First-principles data

crystal, symmetry, case, theory, remark, result
"decomposition SiCl3* → SiCl2* + Cl* over Ni-terminated δ-Ni2Si(100), indexed with b < a < c", -, -, harmonic transition-state theory on r2SCAN+rVV10//rev-vdW-DF2, the same calculation in rev-vdW-DF2 missed its lab check on barriers, "log10 of the forward rate constant in s⁻¹ (200 °C) 11.4; log10 of the forward rate constant in s⁻¹ (300 °C) 11.6; log10 of the forward rate constant in s⁻¹ (400 °C) 11.7; log10 of the backward rate constant in s⁻¹ (300 °C, per site at unit coverages) 8.7"
AFE Pbca HfO2 containing substitutional N (9.38% of anion sites) and compensating O vacancies (4.69% of O sites), -, "relaxed lattice, Hf32O55N6 simulation cell", r2SCAN, not checked against measurements, shortest edge of the pseudocubic cell 5.044 Å; middle edge of the pseudocubic cell 5.087 Å; longest edge of the pseudocubic cell 5.169 Å
gas-phase reaction SiEt3 → SiEt2 + Et, -, -, a collision-limit estimate on PBE0-D3(BJ), not checked against measurements, log10 of an upper bound on the high-pressure rate constant in s⁻¹ (200 °C) -8.9; log10 of an upper bound on the high-pressure rate constant in s⁻¹ (300 °C) -3.9; log10 of an upper bound on the high-pressure rate constant in s⁻¹ (400 °C) -0.4
polar orthorhombic (Pca21) ZrO2 with Gd on 3.12% of the cation sites and Nb on 3.12% of the cation sites, -, "stress-free, one quasi-random Zr30GdNbO64 cell, single domain, axis 1 the long one and 3 along the polarization as counted from fluorite", LDA, not checked against measurements, piezoelectric constant e33 -1.83 C/m²; piezoelectric constant e31 -1.32 C/m²; piezoelectric constant e32 -1.74 C/m²; piezoelectric constant e15 -0.19 C/m²; piezoelectric constant e24 0.81 C/m²
rhombohedral IGZO (ZnInGaO4), R3m, "O vacancy, ordered structure, O site coordinated by 1 Ga and 3 In, +2 charge state, electron-phonon scattering neglected, defect concentration 1×10²⁰ cm⁻³", r2SCAN + T-matrix and Boltzmann transport, "this method missed its lab check on dopants that give free carriers; the defect's scattering is probably a little low; the real, disordered material conducts heat much less well; a lower structure may have been missed; this charge state may not be the stable one", mean phonon-defect scattering rate (0.5 THz) 0.023 ns⁻¹; mean phonon-defect scattering rate (1 THz) 0.40 ns⁻¹; mean phonon-defect scattering rate (1.5 THz) 2.2 ns⁻¹; mean phonon-defect scattering rate (2 THz) 13 ns⁻¹; mean phonon-defect scattering rate (3 THz) 55 ns⁻¹; mean phonon-defect scattering rate (4 THz) 84 ns⁻¹
gas-phase dissociative electron attachment e⁻ + ZrCl3(NMe2) → ZrCl2(NMe2)⁻ + Cl, -, -, B2GP-PLYP-D3(BJ)//ωB97X-D3(BJ), not checked against measurements, thermochemical threshold energy at 0 K 4.26 eV
tetragonal YAg2, I4/mmm, r2SCAN-optimized geometry, r2SCAN + Boltzmann transport with a constant mean free path, this method missed its lab check, apparent carrier density from the size of the mean Hall coefficient at 295 K 6.73 ×10²² cm⁻³; Hall mobility at 295 K per nm of mean free path 0.560 cm²/(V s)
bare Cu(111) surface relative to amorphous SiO2 with 4.1 OH nm⁻², -, "initial uptake of bis(cyclopentadienyl)dimethylhafnium after the inhibitor trimethoxy(propyl)silane (100 Pa; a full layer wherever it stays), gas-phase precursor at a pressure of 10 Pa", transition-state theory on r2SCAN+rVV10 (no better than guessing on published processes), "this method missed its lab check on sticking probabilities; first steps on ideal surfaces, not a film's selectivity; one patch of a glass that a learned potential made; the limits are for a further step that takes 1 s or no time; the slab has a lower form; this approach missed its lab check on selectivity; uptake on Cu(111) may be too high", lower limit of log10 of the uptake rate on Cu(111) over that on SiO2 (150 °C) -7.4; lower limit of log10 of the uptake rate on Cu(111) over that on SiO2 (250 °C) -8.4; lower limit of log10 of the uptake rate on Cu(111) over that on SiO2 (350 °C) -7.6; upper limit of log10 of the uptake rate on Cu(111) over that on SiO2 (150 °C) -2.7; upper limit of log10 of the uptake rate on Cu(111) over that on SiO2 (250 °C) -3.2; upper limit of log10 of the uptake rate on Cu(111) over that on SiO2 (350 °C) -3.3
surface reaction CH3CC* → CH2CC* + H* on the Si-terminated MnP-type RhSi(011) surface (axes b < a < c), -, -, harmonic transition-state theory on rev-vdW-DF2, this method missed its lab check on barriers, "log10 of the forward rate constant in s⁻¹ (200 °C) -4.3; log10 of the forward rate constant in s⁻¹ (300 °C) -1.3; log10 of the forward rate constant in s⁻¹ (400 °C) 0.9; log10 of the backward rate constant in s⁻¹ (300 °C, per site at unit coverages) 5.1"
perovskite SrTiO3 with 4 Ca for Sr in 8 formula units, -, "one quasi-random cell, (001) film at -2% biaxial strain, space group P42mc, pseudocubic axes a ≤ b", PBEsol on r2SCAN+rVV10 geometries, this method missed its lab check; for one orientation of the dopants, optical permittivity along a 5.88; optical permittivity along b 5.88; optical permittivity along c 5.17
quartz (silicon(IV) oxide), P3221, "F_O-F_O complex, charge +1, spin 1/2, about C1 symmetry, nucleus: F with 2 Si at 1.68 to 1.86 Å, part of the defect, 4.56 Å from the atom with the most spin", HSE06, this charge is never the stable one; in a test radical the isotropic part was over 25% off the all-electron value, isotropic ¹⁹F hyperfine coupling a 14.0 MHz; axial ¹⁹F hyperfine coupling b (A∥ = a + 2b) 2.25 MHz
layered hexagonal (held flat) GaN with Y on 8.33% of the cation sites, -, "clamped to the wurtzite phase's (0001) plane at +1% biaxial strain, one quasi-random Ga44Y4N48 cell", HSE06 on r2SCAN+rVV10 geometries, not checked against measurements, energy relative to the wurtzite film 462.8 meV per formula unit
gaseous IrH(acac)Cl, -, acac: acetylacetonate, ωB97M-V//ωB97X-D3(BJ), -, energy of the triplet relative to the singlet 31.7 kJ/mol
beta-trisilicon tetranitride, -, "Hf_Si-Mg_Si complex, charge -1, C1 but nearly Cs symmetry, local vibrational mode: the highest of 2, mostly of atoms other than the defect's Mg", r2SCAN, -, "share of the mode's kinetic energy (on an N 1.90 Å from the defect's Mg, the higher in share of 2 such) 0.47; share of the mode's kinetic energy (on an N 1.90 Å from the defect's Mg, the lower in share of 2 such) 0.28"
amorphous phase of In-Ga-Zn-O with 5:1:6 cation stoichiometry, -, "O atom (bonded to 1 In and 3 Zn; 3.38 Å from the defect) at an O vacancy (charge +2; the missing O was bonded to 1 In, 1 Ga and 2 Zn; nearest metals Zn at 2.0 Å, Ga at 2.1 Å, In at 2.3 Å, Zn at 2.8 Å and Zn at 3.0 Å)", r2SCAN, such values missed their lab check; a learned potential made the glass, quadrupole coupling C_Q of ¹⁷O 2.73 MHz; field-gradient asymmetry η 0.85
"fcc-Al(111) with post-deposition-annealed C, 8.1 atoms/nm² placed at random", -, "2 structures sampled and averaged, surface repeat unit of 111 Å²", r2SCAN, -, mean Al-C bond length between added atoms and the substrate 2.02 Å
one S atom on free-standing graphene with a divacancy, -, -, HSE06-D3(BJ) on r2SCAN+rVV10 geometries, barely checked against measurements, "binding energy (at its deepest site, against the free atom, positive if bound) 6.33 eV"
the aqueous oxidation of the Si-H bond of Si(SiH3)F2-H (a cluster model of silicon) by H2O2, -, "3 further explicit waters, etchant at 1 mol/L, multistep oxidation", ωB97M-V/SMD//B3LYP-D4, "this method missed its lab check; probably too high, as this functional overestimates saddles with a long O-O bond", "Gibbs energy of the second transition state relative to the separated reactants (H-O forms, Si-H breaks, O-O breaks and H transfer, 25 °C) 97.2 kJ/mol"
Rh, Fm-3m, "free-standing 1.14 nm thick (100) film, 6 atomic layers, with 6.9 F atoms/nm² adsorbed in an ordered layer on the top face, 300 K, current along [011], by projection on atomic spheres", r2SCAN, -, share of the ballistic conductance (on the adsorbed F) 0.9 %; share of the ballistic conductance (layer 1 from the top) 16.9 %; share of the ballistic conductance (layer 2 from the top) 16.7 %; share of the ballistic conductance (layer 3 from the top) 15.1 %; share of the ballistic conductance (layer 4 from the top) 14.8 %; share of the ballistic conductance (layer 5 from the top) 17.6 %
Ru(0001) slab with an ordered (2×2) overlayer of O adatoms in threefold hcp positions (¼ monolayer), -, "surface Ru atom (bonded to H and 9 Ru; 1.2 Å below the adsorbate-free surface's top heavy atom) beside the adsorbed product of the step Hf(NMe2)4 → Hf(NMe2)3* + NMe2*, surface coverage 0.99 nm⁻²", r2SCAN+rVV10, the product may have lower forms, bond length Ru-H 2.00 Å; shortest bond length Ru-Ru 2.54 Å; longest bond length Ru-Ru 2.73 Å
H2S adsorbate on hydroxylated rutile SnO2(110) with surface densities of 4.7 nm⁻² terminal OH and 4.7 nm⁻² bridging OH, -, "molecular adsorption, coverage 0.78 nm⁻²", RPA+rSE@PBEsol//r2SCAN+rVV10, not checked against measurements; depends on the slab's thickness, adsorption energy (negative if bound) -0.36 eV
He + Cd system (two neutral atoms in free space), -, "lowest state found, E(AB) − E(A) − E(B)", scalar-relativistic Hartree-Fock, not checked against measurements, interaction energy (0.07 Å apart) 11192.4 eV; interaction energy (0.1 Å apart) 6494.4 eV; interaction energy (0.125 Å apart) 4480.0 eV; interaction energy (0.15 Å apart) 3254.6 eV; interaction energy (0.2 Å apart) 1927.5 eV; interaction energy (0.25 Å apart) 1254.3 eV
removal of NH2 from gaseous Ti(NH2)2 to leave Ti(NH2), -, -, PBE0-D3(BJ)//ωB97X-D3(BJ), not checked against measurements, bond dissociation energy at 0 K 3.93 eV
"TiO2:B (rutile, 2 B_Ti + 1 V_O in 8 f.u.)", -, "stress-free P1 phase, most stable arrangement tested, ideal rutile frame with a ≤ b, single-domain state at fixed strain and 0 K", LDA, "the same calculation in r2SCAN+rVV10 missed its lab check; the rutile cell is probably only metastable; the cell is polar, so this may be a frozen ferroelectric's response; undoped rutile TiO2 comes out much too soft", "permittivity between fields of ±1 MV/cm (along c) 39.5; polarization induced by 1 MV/cm (along c, in the stiffer sense) 3.37 μC/cm²; energy density stored at 1 MV/cm (along c, in the stiffer sense) 1.68 J/cm³; polarization induced by 1 MV/cm (along c, in the softer sense) 3.44 μC/cm²; energy density stored at 1 MV/cm (along c, in the softer sense) 1.72 J/cm³"